Crystal & Symmetry & Case & Functional & Remark & Result \\
\hline
Ge$_3$Si$_3$P$_4$As$_2$ & - & sheet, ε$_{biax}$ = +2% in plane & HSE06@PBE & - & computed minimum direct band gap 2.426 eV \\
GaAl2P3 & I-4m2 & - & PET-OMAD-S (machine-learned potential) & - & V/N 20.3 Å^3/atom \\
Ge$_2$N$_2$O & Cc & -0.5% [010] uniaxial strain & optB86b-vdW & - & hole eff. mass (directional harmonic avg.) 1.905 m0 \\
ScGeGaTe$_4$ & F222 & at the lattice parameters of ScGeSbTe$_4$ & GGA-PBEsol & - & DOS within ~0.2 eV of E$_F$ 0.574 states/eV per atom \\
ZrSi$_3$O$_8$ & P2/m & - & PW91 & - & V/N 9.2 Å^3/atom \\
RbK5Mn2O7 & Pc & - & r²SCAN & - & magnetic moment 0.40 μB per atom \\
ordered CdSe$_{0.25}$Te$_{0.75}$ & Cm & - & bond-order (force field) & - & V/N 32.3 Å^3/atom \\
YAl2N3 & P-3m1 & on the lattice of YSc2N3 & GGA-PBEsol & - & ⟨d$_{NN}$⟩ 2.269 Å; mean Al-site bond distance (CN = 6) 2.245 Å \\
AlB$_3$As$_4$ & Pmm2 & - & HSE06@PBE & - & computed minimum direct band gap 1.503 eV \\
ordered Cd$_{0.5}$Zn$_{0.5}$Te & P-4m2 & (110) biaxial strain, ε$_∥$ = +2.4%, ε$_⊥$ = 0 & GGA-PBE & - & hole eff. mass (directional harmonic avg.) 0.151 m0; strain energy E$_s$ 9.945 meV/atom; average in-plane stress (σ$_{xx}$ + σ$_{yy}$)/2 (tensile > 0) 1.972 GPa \\
SnSi$_5$ & P3m1 & at the lattice parameters of GeSi$_5$ & r²SCAN & doubtful: the gap is so narrow that the bands may be crossed or inverted & computed minimum direct band gap 0.707 eV \\
Na$_2$S & P6$_3$/mmc & at a pressure of 2 GPa & PBEsol+D3(BJ) & - & hole eff. mass (directional harmonic avg.) 0.532 m0 \\